binary-encounter-Bethe (BEB) theory on Hartree-Fock orbitals with an ωB97M-V threshold predicts that gaseous AlBr2I (name: dibromoiodoaluminium) (remark: not checked against measurements) has a maximum total ionisation cross section by electron impact of 15.2 Å² and an electron energy at the peak of the ionisation cross section of 58 eV.
binary-encounter-Bethe (BEB) theory on Hartree-Fock orbitals with an ωB97M-V threshold gives gaseous SiPhF3 (name: trifluoro(phenyl)silane) (remark: not checked against measurements) a maximum total ionisation cross section by electron impact of 16.1 Å² and an electron energy at the peak of the ionisation cross section of 88 eV.
binary-encounter-Bethe (BEB) theory on Hartree-Fock orbitals with an ωB97M-V threshold predicts that gaseous HfCl4(PMe3) (name: tetrachloro(trimethylphosphine)hafnium) (remark: not checked against measurements; Hartree-Fock's electronic state may differ from DFT's) has a maximum total ionisation cross section by electron impact of 27.1 Å² and an electron energy at the peak of the ionisation cross section of 72 eV.
binary-encounter-Bethe (BEB) theory on Hartree-Fock orbitals with an ωB97M-V threshold gives gaseous AlH2(iPr) (name: dihydrido(isopropyl)aluminium) (remark: not checked against measurements) a maximum total ionisation cross section by electron impact of 12.3 Å² and an electron energy at the peak of the ionisation cross section of 67 eV.
binary-encounter-Bethe (BEB) theory on Hartree-Fock orbitals with an ωB97M-V threshold predicts that gaseous RuI2 (name: ruthenium diiodide) (remark: not checked against measurements; its ionization threshold is unsure; Hartree-Fock's electronic state may differ from DFT's) has a maximum total ionisation cross section by electron impact of 14.9 Å² and an electron energy at the peak of the ionisation cross section of 56 eV.
binary-encounter-Bethe (BEB) theory on Hartree-Fock orbitals with an ωB97M-V threshold gives gaseous Ru(EtCp) (name: (ethylcyclopentadienyl)ruthenium) (remark: not checked against measurements; Hartree-Fock's electronic state may differ from DFT's) a maximum total ionisation cross section by electron impact of 23.3 Å² and an electron energy at the peak of the ionisation cross section of 72 eV.
binary-encounter-Bethe (BEB) theory on Hartree-Fock orbitals with an ωB97M-V threshold predicts that gaseous ZrCp2Me (name: bis(cyclopentadienyl)(methyl)zirconium) (remark: not checked against measurements; Hartree-Fock's electronic state may differ from DFT's) has a maximum total ionisation cross section by electron impact of 29.8 Å² and an electron energy at the peak of the ionisation cross section of 71 eV.
binary-encounter-Bethe (BEB) theory on Hartree-Fock orbitals with an ωB97M-V threshold gives gaseous NiO (name: nickel monoxide) (remark: not checked against measurements; its ionization threshold is unsure; Hartree-Fock's electronic state may differ from DFT's) a maximum total ionisation cross section by electron impact of 4.13 Å² and an electron energy at the peak of the ionisation cross section of 100 eV.
binary-encounter-Bethe (BEB) theory on Hartree-Fock orbitals with an ωB97M-V threshold predicts that gaseous ZnEt2(NH3) (name: amminediethylzinc) (remark: not checked against measurements) has a maximum total ionisation cross section by electron impact of 17.7 Å² and an electron energy at the peak of the ionisation cross section of 76 eV.
binary-encounter-Bethe (BEB) theory on Hartree-Fock orbitals with an ωB97M-V threshold predicts that gaseous TeO2Cl2 (name: dichlorodioxotellurium) (remark: not checked against measurements) has a maximum total ionisation cross section by electron impact of 11.8 Å² and an electron energy at the peak of the ionisation cross section of 82 eV.
binary-encounter-Bethe (BEB) theory on Hartree-Fock orbitals with an ωB97M-V threshold gives gaseous HfCl3(NEtMe) (name: trichloro(ethylmethylamido)hafnium) (remark: not checked against measurements; Hartree-Fock's electronic state may differ from DFT's) a maximum total ionisation cross section by electron impact of 22.2 Å² and an electron energy at the peak of the ionisation cross section of 74 eV.
binary-encounter-Bethe (BEB) theory on Hartree-Fock orbitals with an ωB97M-V threshold gives gaseous Ru(Me-amd)2 (name: bis(N,N'-dimethylacetamidinato)ruthenium) (remark: not checked against measurements; Hartree-Fock's electronic state may differ from DFT's) a maximum total ionisation cross section by electron impact of 34.3 Å² and an electron energy at the peak of the ionisation cross section of 77 eV.